DFT results

ZnSiP2 [P-4m2]
functional: DFT-HSE06
theoretical band gap: 1.46 eV
experiment: ZnSiP2 (chalcopyrite, I-42d): band gap 2.17 eV

BaHfSe₃ [Pnma, No. 62]
functional: r2SCAN+rVV10
density: 6.78 g/cm³
energy above competing phases: -32 meV/atom
cohesive energy: 5.35 eV/atom

pseudowollastonite-type YSiO₂N [C2/c, No. 15]
functional: r2SCAN+U ΔSCF, scaled to measurement
estimated energy of Ce³⁺'s lowest 4f-5d absorption: 3.31 eV

CuAsF₆ [R3̄, No. 148]
functional: DFT-r2SCAN
density: 4.06 g/cm³
energy above competing phases: 94 meV/atom
cohesive energy: 3.52 eV/atom

(110)-oriented Pd₃PtSb₄ surface [P2/m, No. 10]
functional: DFT-r2SCAN
adsorption energy of H by r2SCAN: -0.11 eV
adsorption energy of CO by r2SCAN: -0.76 eV
adsorption energy of H less that of CO by r2SCAN: 0.65 eV

NaBa₂₄N₈F₂₃ [Cm, No. 8]
functional: r2SCANh
net magnetic moment: 0.00 μB per atom

TaNbO₅ [P1̄, No. 2]
functional: r2SCAN+rVV10
formation energy: -3.03 eV per atom

Cs₃Ga₁₃As₁₀ [R3̄, No. 148]
functional: r2SCAN+rVV10
density: 5.42 g/cm³
energy above competing phases: 36 meV/atom
cohesive energy: 3.19 eV/atom

Ti9Ni2Ru18B8 [P4/mbm]
functional: DFT-r2SCAN
volume: 12.3 Å³ per atom

ZrPtAu [I4mm, No. 107]
functional: DFT-r2SCAN
bulk modulus: 180 GPa

Er₄Lu₃Pd₄ [I4/mmm, No. 139]
functional: DFT-r2SCAN
formation energy: -0.67 eV per atom

LiCu₄Mg₉BeAl₅Te₂₀ [I4̄, No. 82]
functional: r2SCAN+rVV10
volume: 29.7 Å³ per atom

K₈Sr₈PbSn₇HCl₃₈F [P1, No. 1]
functional: DFT-r2SCAN
shear modulus: 12 GPa
Young's modulus: 30 GPa

LaWN₃ [Pna2₁, No. 33]
functional: DFT-HSE06
volume: 12.8 Å³ per atom

Ta2AlB6 [P6/mmm]
functional: DFT-r2SCAN
shear modulus: 169 GPa
Young's modulus: 422 GPa

(0001)-oriented PbGe₅₁ surface [R3, No. 146]
functional: DFT-r2SCAN
surface energy: 0.92 J/m²

Ca₃Mg₃Te₂O₁₂ [Ia3̄d, No. 230]
functional: r2SCAN+rVV10
volume: 12.4 Å³ per atom

A15 Nb₃Au
functional: DFT-r2SCAN
remark: the magnetic order is undecided
largest atomic moment: 0.14 μB
magnetisation: 0.11 T
size of the spin polarisation at Fermi level: 14 %
lead of parallel spins over the best other order: 2 meV per magnetic atom

CaMgBe₄N₄ [P3̄m1, No. 164]
functional: HISS
theoretical band gap by HISS: 3.56 eV
theoretical excess of the least direct gap over the band gap by HISS: 1.19 eV

Ca₅La₂Ti₈O₂₄ [Pm, No. 6]
functional: PBE0
volume: 11.6 Å³ per atom

NiTiF₈ [C2/c, No. 15]
functional: DFT-HSE06
theoretical least direct gap: 3.56 eV

NaMg₂GaTe₄ [Pmn2₁, No. 31]
functional: the study of doping limits (r2SCAN+rVV10, against HSE06's band edges)
p-type doping limit above the valence-band top: 0.89 eV
n-type doping limit below the conduction-band bottom: 1.05 eV
lower doping limit: 0.89 eV

(110)-oriented half-Heusler ZrPtSn surface
functional: DFT-r2SCAN
surface energy: 1.92 J/m²

AlTi₂N₃ [P4/nmm, No. 129]
functional: DFT-r2SCAN
formation energy: -1.73 eV per atom

PdBi₃ [P3̄m1, No. 164]
functional: DFT-r2SCAN
formation energy: -0.12 eV per atom

K2W3S4 [Pm-3m], (110) surface
functional: DFT-r2SCAN
work function: 3.21 eV

CaFe2O4-type CaCo₂O₄
functional: r2SCAN+U
formation energy: -1.84 eV per atom

Ba2La2As3 [R-3m]
functional: r2SCAN+rVV10
formation energy: -1.49 eV per atom

(111)-oriented HfW₂O₆ surface [Pnma, No. 62]
functional: DFT-r2SCAN
surface energy: 1.55 J/m²

SrZr₄Al₂C₃ [P3̄m1, No. 164]
functional: DFT-r2SCAN
volume: 17.8 Å³ per atom

CsRbSn2I5Br [Pmc21]
functional: r2SCAN+rVV10
volume: 43.2 Å³ per atom

Hf₃NiPt₂InSnSb [Imm2, No. 44]
functional: DFT-PBEsol
bulk modulus: 145 GPa